Computed values

With HSE06 (relaxed in HSE06), we obtain for interstitial H in loosely packed, low-density amorphous InGaZnO4 (5.53 g/cm³) (N = 168 atoms, sample 3, EF − E_CBM = 0, with respect to ½H2) (remark: a learned potential made the glass; the activation energy is too high, to judge by measurements; the highest saddle's energy is only estimated) a lowest formation energy plus long-range migration barrier (charge +1) of 0.45 eV.
Calculations on interstitial Ta in monoclinic HfO2 in P21/c (net spin 1 μB at charge 0 and 0 μB at charge -1) with HISS (remark: such barriers missed their lab check, and real ones can be far lower) yield a classical capture barrier from the configuration-coordinate curves (electron capture at charge 0) of 0.01 eV and a Marcus capture barrier (electron capture at charge 0) of 0.01 eV.
With ωB97X-D3(BJ), we obtain for gaseous Si(CH2tBu)(OMe)3⁺ (doublet, cation of: trimethoxy(neopentyl)silane) a Si-C distance (center to ligand) of 2.119 Å, a Si-O distance (center to ligand) of 1.596 Å, a smallest C-Si-O angle of 98 degrees, a largest C-Si-O angle of 106 degrees, a smallest O-Si-O angle of 115 degrees and a largest O-Si-O angle of 116 degrees.
Calculations on the gas-phase reaction MoH6 + NH3 → MoH5(NH2) + H2 with PBE0-D3(BJ) (remark: not checked against measurements) yield a reaction enthalpy at 298 K of -85.2 kJ/mol and a reaction entropy at 298 K and 1 bar of -20 J/(mol K).
Calculations on Y2CuGe6 in Amm2 (r2SCAN structure, axes b < a < c) with PBEsol + Boltzmann transport with a constant mean free path (remark: the same calculation in r2SCAN missed its lab check) yield an ordinary weak-field Hall coefficient at 295 K (negative if electron-like) (field along a) of 4.14 ×10⁻¹⁰ m³/C, an ordinary weak-field Hall coefficient at 295 K (negative if electron-like) (field along b) of 10.1 ×10⁻¹⁰ m³/C, an ordinary weak-field Hall coefficient at 295 K (negative if electron-like) (field along c) of 6.47 ×10⁻¹⁰ m³/C and an ordinary weak-field Hall coefficient at 295 K (negative if electron-like) (averaged over directions) of 6.92 ×10⁻¹⁰ m³/C.
With RPBE//rev-vdW-DF2, we obtain for the reaction MoO2Br2(g) + 3/2 Si2H6(g) → Mo(s) + SiBr2(g) + 2 SiO(g) + 9/2 H2(g) (remark: this method missed its lab check, putting depositions too far uphill) an electronic reaction energy of 3.28 eV, a reaction free energy with each gas at 1 bar (200 °C) of 0.07 eV, a reaction free energy with each gas at 1 bar (300 °C) of -0.54 eV and a reaction free energy with each gas at 1 bar (400 °C) of -1.15 eV.
With PBEsol + Landauer transport, we obtain for the fcc-Rh(111)/bcc-W(110) (2 ML)/fcc-Rh(111) junction (bottom/middle/top, surface cell ratio 6:5:6, ε_max = 2.6%, in-plane rotation of close-packed rows between adjacent crystals 19° (lower interface), 19° (upper interface), leads co-oriented) (remark: the same calculation in r2SCAN missed its lab check on sharp joins of pure metals; an idealized interface) a specific resistance of 1.27 fΩ m², a mean electron reflection probability of 73.8 % and a Landauer conductance per area of 0.5817 ×10¹⁵ S/m².
With rev-vdW-DF2//r2SCAN+rVV10, we obtain for the reaction Hacac → acac* + H* (by O-H scission; Hacac = acetylacetone (enol)) on Cu2O(100) with 5.6 bridging OH/nm² (model of native copper oxide) (in-plane cell area 1.43 nm²) (remark: r2SCAN+rVV10 missed its lab check on barriers) an activation barrier (from the adsorbed state) of 0.83 eV and a transition-state energy (relative to the separated reactants) of 0.08 eV.
With scalar-relativistic r2SCAN, we obtain for an isolated pair of neutral B and Os atoms (lowest electronic state found, the interaction energy over the bare nuclei's repulsion) (remark: not checked against measurements) a screening function (0.2 Å apart) of 0.221, a screening function (0.25 Å apart) of 0.169, a screening function (0.3 Å apart) of 0.132, a screening function (0.35 Å apart) of 0.105, a screening function (0.4 Å apart) of 0.0831 and a screening function (0.45 Å apart) of 0.0665.
With LDA, we obtain for a perovskite superlattice with SrTiO3 and CaHfO3 layered parallel to the (110) plane (1 and 1 cation planes in turn, stress-free, space group Ccc2, pseudocubic axes a ≤ b, single domain at 0 K and fixed strain) (remark: the same calculation in r2SCAN+rVV10 missed its lab check; the cell is polar, so this may be a frozen ferroelectric's response; omits the quantum motion that keeps real SrTiO3 non-polar) a lowest principal static permittivity of 22.2, a middle principal static permittivity of 38.5 and a highest principal static permittivity of 44.4.
With transition-state theory on HSE06-D3(BJ)//r2SCAN+rVV10, we obtain for the reaction Al (second layer) + Ge (top layer) → Al (top layer) + Ge (second layer) (direct exchange between the top two layers; the two bonded atoms swap places directly, with no adatom or vacancy to help) on clean Si(001)-(2×1) with a top layer of Ge (in-plane supercell area 2.36 nm²) (remark: not checked against measurements; its electronic state is in doubt) a log10 of the rate constant of crossing the barrier in s⁻¹ (from an intermediate, 400 °C) of 4.3, a log10 of the rate constant of crossing the barrier in s⁻¹ (from an intermediate, 600 °C) of 6.5, a log10 of the rate constant of crossing the barrier in s⁻¹ (from an intermediate, 800 °C) of 7.8 and a log10 of the rate constant of crossing the barrier in s⁻¹ (from an intermediate, 1000 °C) of 8.8.
With RPBE//rev-vdW-DF2, we obtain for H2 adsorbed on Rh(111) precovered with 1.3 acac per nm² (1.57 nm² cell, acac: acetylacetonate) (remark: the same calculation in rev-vdW-DF2 missed its lab check on clean surfaces; it may split as it lands) an adsorption energy (negative if bound) of -0.17 eV.
With rev-vdW-DF2//r2SCAN+rVV10, we obtain for C2H2 on a suspended single layer of MoS2 (adsorbed without dissociation, 0.72/nm²) (remark: not checked against measurements) an adsorption energy (negative if bound) of -0.15 eV.
With optB88-vdW//r2SCAN+rVV10, we obtain for the reaction N-H* + Ru(EtCp)(dmpd) → N-Ru(dmpd)* + EtCpH (Ru(EtCp)(dmpd) = (2,4-dimethylpentadienyl)(ethylcyclopentadienyl)ruthenium) at a full inhibitor layer of butanal (bound by butanal → C4H8O*; 0.9 per nm²) on amorphous Si3N4 with 4.3 NH2 and 4.3 NH per nm² (1.16 nm² cell) (remark: not checked against measurements; its edge-sharing tetrahedra may be unusually reactive; one patch of a glass that a learned potential made; the slab has a lower form) a transition-state energy (relative to the separated reactants) of 0.75 eV, a shift of the transition-state energy by the inhibitor (inhibited less uninhibited surface, each at its best site) of -0.08 eV, a reaction energy (from the separated reactants to the adsorbed products) of 0.02 eV and a reaction energy (from the separated reactants to the separated products) of 1.60 eV.
With r2SCAN, we obtain for the H_O defect, a single H in place of O, in a-Ga2O3 (charge state -1, H bonded to two Ga atoms (1.59 and 2.01 Å), closest O 2.35 Å away from H) (remark: a learned potential made the glass; this method's wavenumbers just missed their lab check) a highest harmonic wavenumber of H of 1827 cm-1 and a Bader charge of H of -0.46 e.
Calculations on Ti(0001) with one top-layer Ti atom replaced by N (N does not stay on-site when relaxed) with rev-vdW-DF2 (remark: magnetic, but relaxed without spin) yield a height of N above the clean surface's top atoms of -0.93 Å, a displacement of N from the lattice site of 1.89 Å, a distance from N to the nearest Ti of 1.99 Å, a Bader charge of N of -1.70 e and a largest displacement of a host atom of 0.21 Å.
Calculations on cyclo[CH2CH2CH2CH2CH2]/RhSi(011) (MnP type, Si termination, axes b < a < c) with optB88-vdW//rev-vdW-DF2 (remark: the same calculation in rev-vdW-DF2 missed its lab check on binding energies) yield a harmonic free energy of adsorption at 10 Pa (200 °C) of 0.57 eV, a harmonic free energy of adsorption at 10 Pa (300 °C) of 0.81 eV and a harmonic free energy of adsorption at 10 Pa (400 °C) of 1.04 eV.
Calculations on non-polar orthorhombic HfO2 (space group Pbcn) doped with 3.12 cat.% Co and charge-balanced by oxygen vacancies on 1.56% of oxygen sites (stress-free, Hf31CoO63 SQS supercell, one configuration) with HSE06 on r2SCAN+rVV10 geometries (remark: not checked against measurements) yield a calculated band gap (counting any defect levels) of 4.07 eV.
With rev-vdW-DF2//r2SCAN+rVV10, we obtain for the reaction Cu(acac)* + Cl* + Hacac(g) → Cu(acac)2* + HCl(g) at a top Cu atom (originally bonded to 4 Cl) on CuCl2(001) slab (1.67 nm² slab cell) (remark: not checked against measurements; a lower magnetic state may exist; a state is an ion pair, not a neutral adsorbed molecule; a state may be metastable; an electron also moves, which the equation doesn't show; its electronic state is in doubt) a reaction energy of the ligand's uptake of -0.16 eV.
With ωB97M-V//ωB97X-D3(BJ), we obtain for the gas-phase dissociative ionization e⁻ + c-C4F8O → C4F7O⁺ (SMILES F[C]1OC(F)(F)C(F)(F)C1(F)F) + F + 2 e⁻ (parent molecule: octafluorotetrahydrofuran) a thermochemical threshold energy at 0 K of 13.41 eV.
With r2SCAN+rVV10, we obtain for a single Cu adatom at a B step (with a triangular microfacet), with Zn in every second site of its edge, of Cu(111) (remark: this method missed its lab check on barriers; the added element's arrangement is assumed) a hopping barrier on the upper terrace of 0.052 eV, a hopping barrier along the step's foot of 0.378 eV, a barrier for descending the step by a hop, from its upper edge of 0.603 eV, a Ehrlich-Schwoebel barrier by a hop (descent saddle less terrace saddle) of 0.548 eV, a barrier for descending the step by exchange, from its upper edge of 0.131 eV and a Ehrlich-Schwoebel barrier by exchange (descent saddle less terrace saddle) of 0.077 eV.
With r2SCAN, we obtain for an O atom (bonded to 2 In and 1 Ga; 3.87 Å from the defect) at interstitial H (charge -1; as a hydroxyl; nearest metals In at 2.6 Å, In at 2.7 Å, Ga at 2.8 Å, In at 2.8 Å and In at 3.0 Å) in amorphous In-Ga oxide (In:Ga = 1:1) (remark: not checked against measurements; a learned potential made the glass; the structure isn't a minimum in HSE06; metals trap two of the electrons, and in HSE06 such forms are almost never as stable as charge +1; includes a lasting rearrangement of the glass; without the cell's charged background, about 0.2 eV higher per unit of positive charge; with the core hole its sign may differ) an initial-state O 1s binding-energy shift (relative to its element's mean in the defect-free film) of -0.63 eV and an initial-state O 1s binding-energy shift (relative to the same atom without the defect) of 0.07 eV.
Calculations on Al-doped m-ZrO2 (P21/c), 6.25 cat% Al, with 1.56% compensating O vacancies (epitaxially strained to the (001) plane of the polar phase at +3% biaxial strain, in its own lowest-energy orientation, single Zr30Al2O63 SQS) with r2SCAN (remark: not checked against measurements) yield a shortest edge of the pseudocubic cell of 5.117 Å, a middle edge of the pseudocubic cell of 5.206 Å and a longest edge of the pseudocubic cell of 5.434 Å.
Calculations on SrNiGe2 in Cmcm, orthorhombic (r2SCAN cell and atomic positions, with b > a > c) with r2SCAN yield a mean Fermi velocity of 5.82 ×10⁵ m/s.